Task: estimate the DFT-HSE06 result for the Mg_Al-B_Al associate in aluminum nitride AlN (charge 0, spin 1/2, about Cs symmetry, nucleus: Al with 4 N at 1.84 to 1.89 Å, 1.89 Å from the atom with the most spin, mean of 2 alike).
Answer: aluminum-27 nuclear quadrupole coupling eQV_zz/h 4.83 MHz, electric field gradient asymmetry parameter 0.68, spin density integrated over the atom's Voronoi cell 0.000 electrons, l = 0 projected spin population in the atom's PAW sphere -0.003 electrons, p-orbital spin population in the atom's PAW sphere -0.005 electrons and integrated d spin density inside the atomic PAW sphere 0.004 electrons

Q: What does DFT-HSE06 give for the O_i-Hf_Al associate in α-Al2O3 (charge +2, spin 1/2, about C1 symmetry, nucleus: Al with 6 O at 1.75 to 1.93 Å, 1.78 Å from the atom with the most spin)?
A: The aluminum-27 nuclear quadrupole coupling eQV_zz/h is -10.6 MHz, the electric field gradient asymmetry parameter is 0.21, the spin density integrated over the atom's Voronoi cell is -0.008 electrons, the l = 0 projected spin population in the atom's PAW sphere is -0.003 electrons, the p-orbital spin population in the atom's PAW sphere is -0.005 electrons and the integrated d spin density inside the atomic PAW sphere is -0.002 electrons.